r2SCAN+rVV10 run on uncovered (110) face of tungsten, surface W atom (bonded to 10 W, and to 2 C and W of the adsorbate; level with the adsorbate-free surface's top heavy atom) beside the adsorbed product of the step W(CO)5* → W(CO)4* + CO* (earlier: W(CO)6 dissociates at its bond to CO), coverage 0.88 per nm² (remark: the product may have lower forms) finished: W-W bond length (min) = 2.63 Å, longest W–W bond length = 3.45 Å, distance from W to the nearest C atom of the adsorbate = 2.21 Å, maximum W–C bond distance to the adsorbate = 2.23 Å, d(W–W) to the adsorbate = 2.60 Å